According to DFT-r2SCAN, an excess Au atom in non-crystalline SiO2 (defect charge +1, ensemble average over cells) (remark: a learned potential made the glass) has a Bader charge of gold (Au) at the saddle point of the diffusion hop of 0.68 e, a total spin magnetic moment at the top of the migration barrier of 0.0 Bohr magnetons, a shortest interatomic distance to Au at the migration transition state of 2.30 angstrom and a saddle-point strain energy of the amorphous network during migration of 0.42 eV.